Simulation summary

At the PBE+D3(BJ) level, monoclinic ZrSe2 in P21/c shows a shortest interatomic distance involving Zr of 2.650 Å.
At the GGA-PBE level, monoclinic ZrO2 in P21/c shows a shortest interatomic distance involving Zr of 2.058 Å.
According to GGA-PBEsol, monoclinic ZrS2 in P21/c has a shortest interatomic distance involving Zr of 2.477 Å.